Computed values

* LiVTe2 (space group P6_3/mmc), -1% biaxial strain in the (0001) plane: PET-OMAD-S (machine-learned potential) energy relative to the unstrained structure 1.530 meV atom⁻¹, mean in-plane stress σ_∥ (positive = tensile) -1.190 GPa
* Ba2Tl2O5 (space group Ima2), +1.2% biaxial strain in the (001) plane: r2SCAN+SOC energy relative to the unstrained structure 2.304 meV atom⁻¹, mean in-plane stress σ_∥ (positive = tensile) 1.678 GPa
* ordered Hg0.25Zn0.75Se0.25Te0.75 (space group Pmm2), +3.38% shear strain between [100] and [010]: r2SCAN+D3(BJ)-ATM energy relative to the unstrained structure 1.415 meV atom⁻¹, shear stress τ 0.477 GPa
* GaAl3N4 (space group R-3m), -1% biaxial strain in the (0001) plane: TM energy relative to the unstrained structure 3.884 meV atom⁻¹, mean in-plane stress σ_∥ (positive = tensile) -7.012 GPa
* CaCu4In (space group F-43m), -1.5% uniaxial strain along [001]: PET-OMat-S (machine-learned potential) energy relative to the unstrained structure 0.890 meV atom⁻¹, uniaxial stress σ (positive in tension) -1.218 GPa
* ordered Ba0.5Sr0.5MoO4 (space group Pm), +0.8% biaxial strain in the (100) plane: DFT-r2SCAN energy relative to the unstrained structure 0.335 meV atom⁻¹, mean in-plane stress σ_∥ (positive = tensile) 0.413 GPa
* PbSe2 (space group I4/mcm), +0.75% uniaxial strain along [100]: PET-OMAD-S (machine-learned potential) energy relative to the unstrained structure 0.194 meV atom⁻¹, uniaxial stress σ (positive in tension) 0.294 GPa
* NaIn2I3 (space group Immm), -4.5% biaxial strain in the (010) plane: DFT-r2SCAN energy relative to the unstrained structure 25.41 meV atom⁻¹, mean in-plane stress σ_∥ (positive = tensile) -2.600 GPa
* YScAlN3 (space group P3m1), -1.6% uniaxial strain along [1-100]: N12 energy relative to the unstrained structure 2.714 meV atom⁻¹, uniaxial stress σ (positive in tension) -4.879 GPa
* LaPbSbO6 (space group P312), +1% biaxial strain in the (11-20) plane: DFT-r2SCAN energy relative to the unstrained structure 1.519 meV atom⁻¹, mean in-plane stress σ_∥ (positive = tensile) 1.622 GPa
* MgO (space group Fm-3m), +1.2% biaxial strain in the (110) plane: vdW-DF-cx energy relative to the unstrained structure 3.140 meV atom⁻¹, mean in-plane stress σ_∥ (positive = tensile) 4.270 GPa
* ordered In0.2Al0.8P (space group R3m), +0.5% biaxial strain in the (0001) plane: GFN1-xTB (tight binding) energy relative to the unstrained structure 0.488 meV atom⁻¹, mean in-plane stress σ_∥ (positive = tensile) 0.690 GPa
* Ti2N (space group P-3m1), +1.2% shear strain between [11-20] and [1-100]: GFN1-xTB (tight binding) energy relative to the unstrained structure 0.503 meV atom⁻¹, shear stress τ 1.092 GPa
* ZrNi4Ag (space group F-43m), +2.4% biaxial strain in the (001) plane: EAM (force field) energy relative to the unstrained structure 9.150 meV atom⁻¹, mean in-plane stress σ_∥ (positive = tensile) 4.444 GPa
* ordered Cd0.2Zn0.8Te (space group P3m1), +2% biaxial strain in the (0001) plane: PET-OMat-S (machine-learned potential) energy relative to the unstrained structure 6.441 meV atom⁻¹, mean in-plane stress σ_∥ (positive = tensile) 1.607 GPa
* Mg2HfTiO6 (space group R3), -0.75% uniaxial strain along [0001]: r2SCAN-L energy relative to the unstrained structure 0.544 meV atom⁻¹, uniaxial stress σ (positive in tension) -1.817 GPa